Calculations on monoclinic FePt5 (space group No. 12) with MEAM (force field) yield a bulk modulus B of 269 GPa. Calculations on tetragonal Hf2CrPt (space group No. 123) with HSE06 yield a bulk modulus B of 140 GPa. Calculations on SnCd3STe3 (space group P3m1) with PET-OMat-S (machine-learned potential) yield a bulk modulus B of 30 GPa. With PBEsol, we obtain for tetragonal RbCdCl2Br (space group No. 123) (fixed CsCdCl2Br cell) a bulk modulus B of 30 GPa.